formula & symmetry & system & method & remark & principal ¹³C hyperfine coupling constant of smallest magnitude [MHz] & principal ¹³C hyperfine coupling constant of intermediate magnitude [MHz] & ¹³C hyperfine principal value A_zz (largest in magnitude) [MHz] & core-polarization contribution to the ¹³C isotropic hyperfine coupling constant [MHz] \\
\hline
C & Fd-3m & B on C's site next to B on C's site, charge -1, spin 1/2, about D3d symmetry, nucleus: C with 4 C at 1.54 Å, 4.25 Å from the atom with the most spin, mean of 6 alike & HSE & - & 0.42 & 0.46 & 1.61 & -0.32 \\
4H-SiC & P63mc, No. 186 & Ga_Si–S_C complex, 4H polytype, charge 0, spin 1/2, on the hexagonal site of C and the hexagonal site of Si, about C1 symmetry, nucleus: C with 4 Si at 1.84 to 1.89 Å, 1.84 Å from the atom with the most spin & HSE & may not be the lowest state of this charge; the cell is far too small for this state; sensitive to the k-mesh; rough, as it's sensitive to the k-mesh & 40.1 & 41.8 & 42.3 & 2.37 \\